The P_{N}-Nᵢ complex in GaN (charge -1, C1 symmetry, local vibrational mode: the highest of 3 found about its light atoms, shared by the defect's P and N) was studied in r²SCAN, where its fraction of the mode's kinetic energy localized on the defect's N atom equals 0.74, its fraction of the mode's kinetic energy localized on the defect's P atom equals 0.18 and its angle of the mode eigenvector to the crystallographic c axis at the defect's nitrogen atom equals 60 degrees. a zero-bias junction of w-Al₀.₆₇Sc₀.₃₃N(0001) with Ti-terminated TiN(111) on both sides (8 cation planes thick, ordered alloy with zigzag chains of the rarer cation, rock-salt TiN strained to fit the film, abrupt single-domain model, with Al in place of all the outermost cations at its top interface, polarized toward the top interface, at the interface that the polarization points away from) was studied in r²SCAN+rVV10 (remark: not checked against measurements; the electrode is strained by up to 5.6%), where its d_int (last cation plane of the film to first plane of the electrode) equals 2.46 Å, its electrode rumpling (first atomic layer) equals 0.08 Å, its Bader charge summed over the near half of the electrode, per interface area equals 5.94 e/nm², its average Bader charge per N atom in the film's outermost N layer equals -2.18 e and its furthest extent of the film's nitrogen beyond its last cation layer towards the electrode equals 0.85 Å. A Ga atom (bonded to 5 O; 3.83 Å from the defect) at an O vacancy with one H 2.3 Å away (charge -1; as H on metal; the missing O was bonded to 1 In and 3 Ga; the metals nearest to the vacant site are Ga at 1.6 Å, Ga at 1.7 Å, Ga at 2.3 Å, In at 2.7 Å and Ga at 3.3 Å) in amorphous InGaO_x (In/Ga = 1/2) was studied in LAK on r²SCAN geometries (remark: such values missed their lab check; a learned potential made the glass; metals trap two of the electrons, and in HSE06 such forms are almost never as stable as charge +1; the sign means little, as η is near 1), where its gallium-71 quadrupolar coupling C_Q equals -16.6 MHz. The N_{O}-Nb_{Zr} complex in monoclinic ZrO₂ (P2₁/c, monoclinic) (charge 0, on the O site with 4 Zr at 2.15 to 2.27 Å, atom: N with 1 Nb at 1.95 Å and 3 Zr at 2.20 to 2.32 Å, part of the defect) was studied in r²SCAN ΔSCF (remark: such values missed their lab check), where its N 1s binding energy minus that of nitrogen substituting for oxygen in charge state -1 equals 0.65 eV, its initial-state contribution to the N 1s core-level shift relative to substitutional N on the O site in charge state -1 equals 0.74 eV and its final-state contribution to the N 1s core-level shift relative to N on the O site in charge state -1 equals -0.09 eV. Within ωB97M-V/SMD//B3LYP-D4, Al-P bond oxidation in an aqueous medium with H₂O₂ as the oxidizing agent (AlP represented by an AlCl₂(H₂O)-PH₂ cluster) (multistep oxidation in 1 M etchant with 3 extra explicit solvent waters) (remark: this method missed its lab check; the change with temperature is unreliable; probably too high, as this functional overestimates saddles with a long O-O bond; the metal has fewer neighbors than in many solids, so may react far more easily than its film; the metal may hold too few waters; ωB97M-V's barriers on metals are below measured ones) is found to have a ΔG‡ at 80 °C (maximum rise in G from the reactants or any prior minimum) of 84.4 kJ mol⁻¹ and a common logarithm of the transition-state theory (TST) rate per bond per second in 1 molar etchant at 80 °C of 0.4. Within r²SCAN+rVV10, Sn_1 on Au(111) is found to have a closest Au separation at the diffusion saddle point (lowest-barrier hop) of 2.65 Å, a height h at the TS of the most favorable hop, above the top atom of the clean surface of 2.07 Å, a Bader charge at the saddle point of the lowest-barrier hop of 0.70 e and a Hirshfeld spin moment (absolute value) of the diffusing adatom at the top of the lowest hopping barrier of 0.00 Bohr magnetons. Within PBEsol ΔSCF on r²SCAN+rVV10 geometries, an N atom (in C6H18N3Zr; bonded to 2 C and Zr) of the adsorbed product of the step Zr(NMe2)4 → Zr(NMe2)3* + NMe2* on bare monoclinic HfO2(-111) (coverage 0.76 per nm²) (remark: not checked against measurements; the product may have lower forms) is found to have a N 1s core-level shift relative to N bonded to 2 C and Zr in gas-phase Zr(NMe2)4 of 0.22 eV. Within r²SCAN+rVV10, an Al atom (bonded to 2 C and Cl, and to Ge of the surface) of intact adsorbed AlMe2Cl on bare Ge(100), with buckled dimers (p(2×2)) (coverage 0.78 per nm²) (remark: at best metastable, as a reacted form is lower) is found to have a distance from Al to its nearest bonded C neighbour of 1.95 Å, a largest bonded Al–C distance of 1.96 Å, an interatomic distance between bonded Al and Cl atoms of 2.37 Å, a d(Al–Ge_surf) of 2.56 Å and a perpendicular height above the outermost heavy atom of the adsorbate-free substrate of 1.9 Å. Within TASK, Si on Hf's site near the interface of monoclinic HfO2(001) on amorphous SiO2 (0.4 Å into monoclinic HfO₂ from interface 2, site bonded to 7 O) (remark: one site in one model; includes a wider rearrangement of the stack; not converged with the cell's size; the same calculation in HSE06 missed its lab check) is found to have a height of the 0/-2 charge-state transition level above the valence band maximum of monoclinic HfO₂ of 5.32 eV. Within r²SCAN on r²SCAN+rVV10 geometries, a C atom (in CH2O2; bonded to H and 2 O, and to Si of the surface) of reacted HCOOH (inserted into a surface Si-Si bond) on Si(100)-(2×1), with one F on each dimer atom (coverage 0.85 per nm²) (remark: other products may be lower) is found to have a Bader atomic charge q(C) in the electronic ground state of 0.46 e, an atoms-in-molecules (AIM) charge on C with the core vacancy present and its charge counted of -0.25 e and a Bader electrons gained by the adsorbate upon core-hole creation (overestimates the charge transfer) of 0.37. Au on Al's site in alpha-Al2O3 (R-3c) (charge +1, spin 1/2, about C1 symmetry, nucleus: O with 3 Al at 1.82 to 1.95 Å and 1 Au at 2.10 Å, 2.1 Å from the atom with the most spin) was studied in r²SCAN on HSE06 geometries (remark: in a test radical the isotropic part was over 25% off the all-electron value), where its isotropic part of the ¹⁷O hyperfine tensor equals -89.9 MHz and its anisotropic ¹⁷O hyperfine coupling constant b (A∥ = a + 2b) equals -36.9 MHz. Co substituting for Si at the (011) twin boundary in MnP-type NiSi (1.51 solute atoms per nm²) was studied in r²SCAN (remark: not checked against measurements; the solute's site lies off the boundary plane), where its segregation energy from the same sort of site in bulk NiSi (negative if bound) at the most stable site equals 0.14 eV. The reaction 1/2 H2(g) → H(surface) on 4H-SiC(000-1), with one H on each top C atom, after adsorbing 12.2 H per nm² (0.98 nm² cell) was studied in RPBE//r²SCAN+rVV10 (remark: r2SCAN+rVV10 missed its lab check on metals; a rebuilt layer, which a real surface needn't reach; on the hexagonally stacked one of this polytype's two terraces), where its mean ΔE_rxn from zero up to this coverage equals 0.17 eV and its mean reaction energy between 8.1 nm⁻² and this coverage equals 0.07 eV. The Al_{Y}-Oᵢ complex in cubic Y₂O₃ (Ia-3, cubic) (charge -2, C1 symmetry, local vibrational mode: the 4th highest of 5) was studied in r²SCAN (remark: its lab check passed, but had no case like this; may lie within the host's longitudinal optical band), where its harmonic isotopic shift on replacing ¹⁶O with ¹⁸O at a site 1.83 Å from the defect's Al equals -8.3 1/cm. Within PW6B95-D3(BJ)//ωB97X-D3(BJ), the reactant complex of the gas-phase abstraction Al(CH3CH(CH3)O)(CH3)2 + Cl → Al(CH3CH(CH2)O)(CH3)2 + HCl (doublet state) (remark: not checked against measurements) is found to have a relative enthalpy ΔH at 298 K (isolated reactants taken as zero) of -196.8 kJ mol⁻¹. Within HSE06 on r²SCAN geometries, an O atom (bonded to 1 In and 3 Zn; 2.98 Å from the defect) at two interstitial H from a split H2 (charge 0; as one H on metal and a hydroxyl; the metals nearest to either H are Zn at 1.7 Å, Zn at 1.8 Å, Ga at 2.3 Å, Zn at 2.5 Å and In at 2.7 Å) in amorphous In-Ga-Zn-O (In:Ga:Zn = 1:3:6) (remark: such values missed their lab check; a learned potential made the glass) is found to have a C_Q(¹⁷O) of -2.60 MHz. Within DD-r²SCAN, the W_{In}-Vac_{Ga} complex in ZnGaInO₄ (P2/m, monoclinic) (ordered cation arrangement, at the In site with 6 O nearest neighbours, mean distance 2.19 Å, net magnetization 2 μB in charge state +2 and 1 μB in charge state +1) (remark: such values missed their lab check) is found to have a structural relaxation energy of the q = +2 state from the atomic positions of the q = +1 state of 1.04 eV, an electron–phonon coupling strength (Huang–Rhys factor) in charge state +2, from the geometry of charge state +1 of 37, an effective mode energy in charge state +2, one-dimensional +2/+1 configuration coordinate of 24 meV, a structural relaxation energy of the q = +1 state from the atomic positions of the q = +2 state of 1.35 eV, an electron–phonon coupling strength (Huang–Rhys factor) in charge state +1, from the geometry of charge state +2 of 40 and an effective mode energy in charge state +1, one-dimensional +2/+1 configuration coordinate of 30 meV. Within LAK on r²SCAN geometries, an O atom (bonded to 2 In and 1 Zn; 1.56 Å from the defect) at interstitial H (charge -1; as a hydroxyl; nearest metals Zn at 2.3 Å, Zn at 2.6 Å, In at 2.7 Å, In at 2.7 Å and In at 3.0 Å) in amorphous In-Zn oxide (In:Zn = 5:1) (remark: such values missed their lab check; a learned potential made the glass; it may ionize in a larger cell; metals trap two of the electrons, and in HSE06 such forms are almost never as stable as charge +1; includes a lasting rearrangement of the glass; the sign means little, as η is near 1) is found to have a C_Q(¹⁷O) of 3.16 MHz. the reaction PtCl2(CO)2* → PtCl2(CO)* + CO* on Si-terminated PtSi(011) (axes b < a < c) precovered with 15.8 Si per nm² (slab area 1.58 × 10⁻¹⁴ cm² per cell) was studied in harmonic transition-state theory on optB88-vdW//rev-vdW-DF2 (remark: the same calculation in rev-vdW-DF2 missed its lab check on clean surfaces' barriers; the search may have missed a lower arrangement of the layer; only an estimate, as no saddle converged; may be too fast, as any rise to the separated fragments isn't counted), where its log10 of the reactive sticking coefficient at 300 °C equals 0.0. Within optB88-vdW on rev-vdW-DF2 geometries, an ordered monolayer of the amine C10H6F17N (R-NH2 → RNH2*, R = 1H,1H,2H,2H-perfluorodecyl) on bare Ir(111) (3.14 molecules per nm², 2 per cell) (remark: this kind of calculation missed its lab check; such changes were mostly too negative; noisy by about 0.05 eV) is found to have a change in work function after coating (Δφ) of -1.67 eV. Within r²SCAN+rVV10, the reaction Br(g) → Br(surface) on rearranged form of bare C54-TiSi₂(001), after adsorbing 0.6 Br per nm² (periodic surface cell, 1.57 nm² in area) (remark: not checked against measurements; a rebuilt layer, which a real surface needn't reach) is found to have a mean ΔE_rxn from zero up to this coverage of -3.73 eV. Within HSE06, Sb on Ga's site in zinc-blende GaP (F-43m) (charge -1, spin 1/2, about C3v symmetry, nucleus: P with 4 Ga at 2.34 to 2.36 Å, 5.51 Å from the atom with the most spin, mean of 3 alike) (remark: the isotropic part lacks core polarization) is found to have an A_iso(³¹P) of 51.0 MHz and an axial hyperfine parameter b of phosphorus-31 (with A∥ = a + 2b) of 2.81 MHz. A surface Ru atom (bonded to H and 9 Ru, and to C of the adsorbate; level with the adsorbate-free surface's top heavy atom) beside intact adsorbed CpH on clean Ru(0001) surface (at a coverage of 0.99/nm²) was studied in r²SCAN on r²SCAN+rVV10 geometries, where its Bader atomic charge q(Ru) in the electronic ground state equals 0.04 e and its atoms-in-molecules (AIM) charge on Ru with the core vacancy present and its charge counted equals -0.24 e. Within LC-ωPBE-D3(BJ)/SMD//B3LYP-D4, the aqueous cleavage of the B-O bond of B(OH)2-OSi(OH)3 (a cluster model of borosilicate glass) by F⁻ (6 further explicit waters, etchant at 1 mol/L, associative path) (remark: this method missed its lab check) is found to have a ΔG‡ at 25 °C (maximum rise in G from the reactants or any prior minimum) of 59.0 kJ mol⁻¹ and a common logarithm of the transition-state theory (TST) rate per bond per second in 1 molar etchant at 25 °C of 2.5.